Crystal  Case  Functional  Remark  Result
clean Ru(0001)  RuO4 adsorbed on a full inhibitor layer of trichloro(propyl)silane (bound by Si(nPr)Cl3 → SiC3H7Cl* + 2 Cl*; 1.3 per nm²), less one molecule per cell,, at a gas pressure of 10 Pa, in a 1.57 nm² simulation cell  transition-state theory on r2SCAN+rVV10  not checked against measurements; with estimated vibrations  log10 of the equilibrium fractional coverage by the intact molecule, ignoring reactions (250 °C) 0.0
amorphous SiO2 with a surface F density of 4.1 nm⁻²  HfCl4 adsorbed, at a gas pressure of 10 Pa, in a 1.45 nm² simulation cell  transition-state theory on rev-vdW-DF2//r2SCAN+rVV10  not checked against measurements; one patch of a glass that a learned potential made; the slab has a lower form  log10 of the equilibrium fractional coverage by the intact molecule, ignoring reactions (250 °C) -9.1
clean Cu(111)  tetrakis(tert-butoxo)hafnium adsorbed on a full inhibitor layer of acetylacetone (enol) (bound by Hacac → C5H7O2* + ½ H2; 2.7 per nm²), less one molecule per cell,, at a gas pressure of 10 Pa, in a 1.48 nm² simulation cell  transition-state theory on rev-vdW-DF2//r2SCAN+rVV10  not checked against measurements; the inhibitors move aside, over an unknown barrier; with estimated vibrations  log10 of the equilibrium fractional coverage by the intact molecule, ignoring reactions (250 °C) -9.3
bare TiN(100)  (diethylamino)trimethylsilane adsorbed, 1.16 nm² cell, gas at 10 Pa  transition-state theory on r2SCAN+rVV10  not checked against measurements  log10 of the equilibrium fractional coverage by the intact molecule, ignoring reactions (250 °C) -6.3
amorphous Si3N4 with 4.3 NH2 and 4.3 NH per nm²  bis(ethylcyclopentadienyl)ruthenium adsorbed on a full inhibitor layer of CF3COOH (bound by CF3COOH + NH2* → C2O2F3* + NH3; 3.4 per nm²), less one molecule per cell,, 1.16 nm² cell, gas at 10 Pa  transition-state theory on optB88-vdW//r2SCAN+rVV10  not checked against measurements; one patch of a glass that a learned potential made; the slab has a lower form; with estimated vibrations  log10 of the equilibrium fractional coverage by the intact molecule, ignoring reactions (250 °C) -4.4
amorphous Al2O3 surface bearing 7.2 OH groups per nm²  MoO2Cl2 adsorbed on a full inhibitor layer of phenol (bound by phenol + OH* → C6H5O* + H2O; 3.6 per nm²), at a gas pressure of 10 Pa, in a 1.11 nm² simulation cell  transition-state theory on r2SCAN+rVV10  not checked against measurements; one patch of a glass that a learned potential made; the slab has a lower form; with estimated vibrations  log10 of the equilibrium fractional coverage by the intact molecule, ignoring reactions (400 °C) -8.9
amorphous HfO2 with 6.7 OH per nm²  bis(ethylcyclopentadienyl)ruthenium adsorbed on a full inhibitor layer of ethanol (bound by EtOH + OH* → C2H5O* + H2O; 5.9 per nm²), 1.19 nm² cell, gas at 10 Pa  transition-state theory on HSE06-D3(BJ)//r2SCAN+rVV10  not checked against measurements; one patch of a glass that a learned potential made; with estimated vibrations  log10 of the equilibrium fractional coverage by the intact molecule, ignoring reactions (250 °C) -6.9
bare W(110)  tris(tert-butoxy)(hydroxy)silane adsorbed, 1.13 nm² cell, gas at 10 Pa  transition-state theory on optB88-vdW//r2SCAN+rVV10  not checked against measurements; crowded by its periodic images; the adsorbed molecule has a nearly broken bond  log10 of the equilibrium fractional coverage by the intact molecule, ignoring reactions (250 °C) -1.0